At the r2SCAN meta-GGA level, AgF6Hf in No. 225 shows a convex hull distance ΔE_hull of 82 meV atom⁻¹, a crystal binding energy relative to isolated atoms of 4.78 eV/atom, a crystallographic density Dx of 4.47 g cm⁻³ and a formation enthalpy with spin-orbit coupling of -2.963 eV/atom.